First-principles data

1. La3Ga3Ge (010) surface (space group Imm2, No. 44), 11.1 Å slab: r²SCAN E_surf 1.24 J m⁻²
2. Ta3V2C5 (110) surface (space group I4/mmm, No. 139), 8.7 Å slab: r2SCAN+SOC (remark: doubtful: it includes the strain energy of another functional's geometry) E_surf 1.49 J m⁻²